a-InGaZnO4 obtained at a quenching rate of 270 K ps⁻¹, O atom (bonded to 1 In and 2 Ga; 3.12 Å from the defect) at interstitial H (charge +1; as a hydroxyl; nearest metals Zn at 2.3 Å, Zn at 2.4 Å, Ga at 2.5 Å, Ga at 2.8 Å and In at 3.2 Å) by r2SCAN (remark: not checked against measurements; a learned potential made the glass; without the cell's charged background, about 0.2 eV higher per unit of positive charge; with the core hole its sign may differ) → initial-state O 1s core-level binding energy shift relative to the O average in the defect-free film 0.48 eV, change in the atom's initial-state O 1s binding energy on introducing the defect 0.13 eV